[LDA+U] Zr2CuNaF11 [P-1]: largest atomic spin magnetic moment = 0.803 μ_B
[SG4] RuLaGe3 [I4mm], (100) surface, 4.4 Å slab: density of electronic states g(E) within roughly 0.2 eV on either side of the Fermi level = 0.569 states/eV per atom
[SevenNet-0 (machine-learned potential)] Nb5Mo3 [P4/mmm], neutral C interstitial, 32-atom cell, Nb-rich: formation energy E_f = -0.51 eV
[rVV10] NbW2S3Te2Se [Cm]: density of electronic states g(E) within roughly 0.4 eV on either side of the Fermi level = 0.384 states/eV per atom, formation energy referenced to the Cm phases of NbW2S3Te3 and NbW2S3Se3 = 4.202 meV/atom